DFT results

Formula	Space group	System	Functional	Remark	Result
one F atom replacing one O atom in a-InGaZnO4 cooled at a rate of 270 K ps⁻¹	-	oxygen position formerly bound to gallium (1.89 Å) and zinc (2.04, 2.04, 2.10 Å), electron chemical potential at the CBM, atomic references ½F2 and ½O2	HSE06 (relaxed in HSE06)	a learned potential made the glass; not checked against measurements; one site in one model; may include the glass's own relaxation; includes a lasting rearrangement of the glass	formation energy in charge state -1 0.15 eV
W	Im-3m	under uniaxial tension along [100], all other stress components relaxed	r2SCAN	-	ρv² of the slowest elastic wave at 12.5% elongation 29.8 GPa
gaseous c-C5F8	-	name: octafluorocyclopentene	ωB97X-D3(BJ)	-	lowest F Hirshfeld atomic charge -0.08 e; max. Hirshfeld charge on one F atom -0.04 e; lowest C Hirshfeld atomic charge 0.06 e; max. Hirshfeld charge on one C atom 0.15 e
CF3COOH on TiN(111) capped by 1 ML O in the N lattice sites of the next layer	-	associative (non-dissociative) adsorption at 1.08 nm⁻²	vdW-DF2	not checked against measurements; an idealized termination; at best metastable, as a reacted form is lower in r2SCAN+rVV10	ΔE_ads (negative means binding) -0.39 eV
MoO2I2 + HCOOH → MoO2(HCOO)I + HI (gas-phase protonolysis)	-	-	transition-state theory with Eckart tunneling on CCSD(T)//ωB97X-D3(BJ)	the same calculation in ωB97M-V missed its lab check on rates; its basis overbinds saddles with such heavy atoms, so the barrier is probably too low	log10 of the bimolecular rate constant in cm³/(molecule·s) at 100 °C (high-pressure limit) -22.0; log10 of the bimolecular rate constant in cm³/(molecule·s) at 200 °C (high-pressure limit) -20.4; log10 of the bimolecular rate constant in cm³/(molecule·s) at 300 °C (high-pressure limit) -19.4; log10 of the bimolecular rate constant in cm³/(molecule·s) at 400 °C (high-pressure limit) -18.6
CH3CH(CH3)CH3* → CH3CH(CH2)CH3* + H* on Al/Ir-terminated IrAl(110)	-	-	harmonic transition-state theory on RPBE//rev-vdW-DF2	-	common logarithm of the rate constant of the back reaction in s⁻¹ per site, at 300 °C and unit coverages 7.3; log10 of the probability of reaction per surface impingement from the gas at 300 °C -12.1
tetragonal P42/nmc Hf0.5Zr0.5O2 with Ge substituting 6.25% of the cations	-	film constrained in plane to the (111) net of the polar phase, biaxially strained by -2%, own lowest-energy orientation, alloy modeled by one Hf15Zr15Ge2O64 SQS	HSE06 on r2SCAN+rVV10 geometries	the same calculation in r2SCAN+rVV10 missed its lab check; the tetragonal cell is distorted, and is tetragonal only on average	film energy relative to the polar orthorhombic phase (Pca2_1) film -33.1 meV per formula unit
cleavage of adsorbed BH2OC(CF3)(CHC(CF3)(O)) into surface-bound hexafluoroacetylacetonate and BH2 on the (211) face of iridium	-	hfac: hexafluoroacetylacetonate	rev-vdW-DF2	this method missed its lab check; a bond is so stretched that an adsorbate may be little more than its pieces; a lower path, on which other bonds change too, may exist; the barrier may be far too high, as the path may not begin at the reactant's lowest pose; further bonds break past the saddle	activation barrier relative to the adsorbed reactant 0.81 eV
(10-10)-plane 180° domain wall of wz-ZnO	-	IDB* model of the zigzag inversion domain boundary, ε_11 = ε_22 = -4% (3 = polar axis)	HSE06 on r2SCAN+rVV10 geometries	not checked against measurements	σ_DW 176.8 mJ/m²; areal energy barrier for rigid domain-wall motion by one step 380.6 mJ/m²
TiO2 (anatase) with mixed substitutional and interstitial Sc doping (3 in place of Ti and 1 interstitial per 12 f.u.)	-	relaxed to zero stress, lowest-energy configuration sampled, SG P1, axes as in ideal anatase, a ≤ b	PBEsol on r2SCAN+rVV10 geometries	not checked against measurements	mean Born effective charge Z*_aa of Ti 5.96 e; mean titanium dynamical effective charge along the b axis 5.57 e; mean Z*_cc(Ti) 5.21 e; mean Born effective charge Z*_aa of Sc 4.10 e; mean scandium dynamical effective charge along the b axis 4.06 e; mean Z*_cc(Sc) 4.03 e
an extra O atom in amorphous Ta36Si14N50	-	in one cell, at the highest saddle of the easiest endless path, with nearby atoms Si 1.80, Si 1.86, Ta 2.11, Ta 2.17 Å away, without zero-point energy	PBEsol on rescaled r2SCAN geometries	not checked against measurements; for H in metallic glasses such barriers are mostly above the measured ones; a learned potential made the glass	energy barrier to permeation per permeating atom measured from gas-phase O2 (S = 1) -1.65 eV; energy barrier to diffusion E_diff 2.81 eV
the reaction HCl* → Cl* + H* on Si-terminated C49-TiSi2(021) (axes a < c < b)	-	-	rev-vdW-DF2	this method missed its lab check	activation barrier relative to the adsorbed reactant 0.05 eV; apparent activation barrier, referenced to the gas-phase reactant -0.19 eV
4H-CSi	P63mc	Ta_i, 4H polytype, charge 0, spin 1/2, about C3v symmetry, nucleus: C with 4 Si at 1.86 to 1.88 Å, 3.72 Å from the atom with the most spin, mean of 3 alike	r2SCAN on HSE06 geometries	-	N↑ − N↓ in the atom's Voronoi cell 0.006 electrons
clean RuAl(110) slab	-	surface Ru atom (bonded to 6 Al and 4 Ru, and to Cl of the adsorbate; 0.1 Å above the adsorbate-free surface's top heavy atom; one of 2 alike) beside intact adsorbed SOCl2, adsorbed at an areal density of 1.00/nm²	PBEsol ΔSCF on r2SCAN+rVV10 geometries	its lab check passed, but had no case like this; partly dissociated, with a bond stretched by over 18%; its calibration, in a metal, may not carry over; at best metastable, as a reacted form is lower	Ru 3d5/2 binding energy (referenced to the Fermi level, calibrated to one measured line) 278.79 eV
free pair of neutral manganese and bromine atoms	-	lowest electronic state found, relative to the separated-atom limit	scalar-relativistic LDA	not checked against measurements	interaction energy ΔE_int at 0.6 Å 800.4 eV; interaction energy ΔE_int at 0.7 Å 477.4 eV; interaction energy ΔE_int at 0.8 Å 288.5 eV; interaction energy ΔE_int at 0.9 Å 175.0 eV; interaction energy ΔE_int at 1 Å 107.0 eV; interaction energy ΔE_int at 1.1 Å 67.53 eV
interstitial Pt in amorphous Ti42C17N41	-	largest interstitial voids as initial sites, relaxed, arithmetic mean over sites	r2SCAN	this method missed its lab check; a learned potential made the glass; the glass settled further at some sites; some hops end in hardly any well; single hops understate the barrier to diffusion	single-hop diffusion barrier, easiest hop 1.03 eV; solution energy at the saddle point of the lowest-barrier hop, relative to bulk Pt 1.44 eV
monoclinic HfO2	-	Re_Hf, spin-polarized, total moment 1 μB at charge state +2 and 2 μB at charge state +1	HISS	such values missed their lab check	vertical emission energy for radiative electron capture at charge state +2 3.37 eV; vertical optical transition energy for electron ionization at q = +1 5.50 eV
amorphous In-Ga-Zn oxide (In:Ga:Zn = 2:1:2)	-	In atom (bonded to 4 O; 3.46 Å from the defect) at an O vacancy holding one H (charge +1; as H on metal; the missing O was bonded to 1 In, 1 Ga and 1 Zn; nearest metals Ga at 1.8 Å, Zn at 1.9 Å, In at 2.2 Å, In at 3.5 Å and Ga at 3.5 Å)	HSE06 on r2SCAN geometries	such values missed their lab check, which had only other elements; a learned potential made the glass	quadrupole coupling constant C_Q of ¹¹⁵In 341 MHz
the reaction CH3O* → HCHO* + H* on Si-terminated NiSi2(111)	-	-	rev-vdW-DF2	not checked against measurements	reaction energy for separately adsorbed reactants and products 0.73 eV
3-hexyne adsorbed on bare RuO2(110)	-	coverage 0.85 per nm², intact	vdW-DF2	the same calculation in r2SCAN+rVV10 missed its lab check	ΔE_ads (negative means binding) -2.11 eV
NTa2	P-31m	Au diffusion by exchange with a vacancy, substitutional on the Ta site, paired with V_Ta	r2SCAN	this method missed its lab check	activation energy for diffusion with a frozen-in vacancy concentration 3.41 eV
monoclinic O2Zr	P21/c	F_O–v_O complex, ground-state structure at each charge state q	DD-r2SCAN	the supercell may bias an open shell's anisotropy; not checked against measurements	biaxial strain coefficient of the formation energy, (001) plane, tensile strain positive, charge state q = 0 -32 meV/%; strain derivative of the defect formation energy under uniaxial tension along [100], charge state 0 -1 meV/%
Co at the Σ11 (113) symmetric tilt boundary about [1-10] in fcc Cu	-	substituted for Cu, areal solute concentration 1.18 atoms/nm²	LDA + Landauer transport	the same calculation in r2SCAN missed its lab check on pure metals' clean boundaries; the solute hardly binds there; the solute's site lies off the boundary plane; the functionals differ widely on the added resistance; what a magnetic solute adds depends strongly on the functional; may not be converged	specific resistance, ↑ spin channel only 0.150 fΩ m²; spin-down resistance-area product 0.495 fΩ m²
O vacancy near the interface of SiO2 on Si0.75Ge0.25(110) at the in-plane lattice constant of Si	-	2-coordinated site (all Si) in amorphous SiO2, 5.5 Å away from interface 2	HSE06	one site in one model	net spin magnetic moment in charge state +1 1 μ_B; shortest Si···Si separation across the vacancy, charge state +1 4.48 angstrom; Hirshfeld spin population of the most spin-polarized atom, Si, charge state +1 0.70 μ_B